3C-CSi, Cl_C, charge state +1, free-carrier scattering neglected / HSE06 (partly with r2SCAN force constants) + T-matrix and Boltzmann transport (remark: the same calculation in r2SCAN missed its lab check on dopants that give free carriers; the defect's scattering is probably a little low; may not be converged in the phonon mesh; from a small supercell, whose images affect the defect strongly) / κL at 300 K with 1 × 10¹⁷ defects/cm³: 539 W m-1 K-1 / lattice thermal conductivity at 300 K for a defect concentration of 1 × 10¹⁸ cm⁻³: 521 W m-1 K-1 / κ_lat(300 K) at a defect concentration of 1×10¹⁹ cm⁻³: 424 W m-1 K-1 / κL at 300 K with 1 × 10²⁰ defects/cm³: 245 W m-1 K-1 / κL at 300 K with 1 × 10²¹ defects/cm³: 113 W m-1 K-1
alpha-Al2O3, Nb_Al, charge state -1, 3 unpaired electrons, free-carrier scattering neglected, defect concentration 1 × 10²⁰ cm⁻³, directionally averaged / HSE06 (partly with r2SCAN force constants) + T-matrix and Boltzmann transport (remark: the same calculation in r2SCAN missed its lab check on dopants that give free carriers; the defect's scattering is probably a little low; leaves out scattering by the defect's spin or reorientation) / κ_lat at 300 K with the defect modeled as a pure force-constant perturbation: 31.2 W m-1 K-1